Calculated properties

Calculations on the reaction of Ti(OH)Cl3 with H2O to form Ti(OH)2Cl2 and HCl in the gas phase with PW6B95-D3(BJ)//ωB97X-D3(BJ) (remark: the same calculation in ωB97M-V missed its lab check on transition metals' reaction enthalpies) yield a 298 K reaction enthalpy of 16.1 kJ/mol.
With r²SCAN-D4//ωB97X-D3(BJ), we obtain for the abstraction reaction Nb(CH3)3Cl2 + SiCl3 → Nb(CH3)3Cl + SiCl4 in the gas phase (remark: the same calculation in ωB97M-V missed its lab check on transition metals' reaction enthalpies) a 298 K reaction enthalpy of -52.2 kJ/mol.
Calculations on the gas-phase protolysis GaHF2 + H2 → GaH2F + HF with PBE0-D3(BJ)//ωB97X-D3(BJ) yield a 298 K reaction enthalpy of 70.9 kJ/mol.
Calculations on the vapor-phase ligand metathesis of RuH2(O)F2 with AlH3 giving RuH3(O)F and AlH2F with r²SCAN-D4//ωB97X-D3(BJ) (remark: not checked against measurements; a species has a lower, rearranged form) yield a 298 K reaction enthalpy of -205.2 kJ/mol.
Calculations on the reaction of ReCl5 with N2H4 to form Re(NH2NH)Cl4 and HCl in the gas phase with CCSD(T)//ωB97X-D3(BJ) (remark: the same calculation in ωB97M-V missed its lab check on transition metals' reaction enthalpies; strong spin-orbit coupling is left out) yield a 298 K reaction enthalpy of -86.7 kJ/mol.
With PW6B95-D3(BJ)//ωB97X-D3(BJ), we obtain for the reaction of TaBr2I3 with HI to form TaBrI4 and HBr in the gas phase (remark: the same calculation in ωB97M-V missed its lab check on transition metals' reaction enthalpies) a 298 K reaction enthalpy of 11.4 kJ/mol.
With PW6B95-D3(BJ)//ωB97X-D3(BJ), we obtain for the formation of RuHCl2I(CO)2 from RuCl2(CO)2 and HI by gas-phase oxidative addition (remark: the same calculation in ωB97M-V missed its lab check on transition metals' reaction enthalpies) a 298 K reaction enthalpy of 16.1 kJ/mol.
With ωB97M-V//ωB97X-D3(BJ), we obtain for the gas-phase protolysis SnCl4 + H2O2 → Sn(OOH)Cl3 + HCl a 298 K reaction enthalpy of 56.2 kJ/mol, a ΔGr at 1 bar and 100 °C of 53.9 kJ/mol, a ΔGr at 1 bar and 200 °C of 53.4 kJ/mol, a ΔGr at 1 bar and 300 °C of 52.8 kJ/mol and a ΔGr at 1 bar and 400 °C of 52.0 kJ/mol.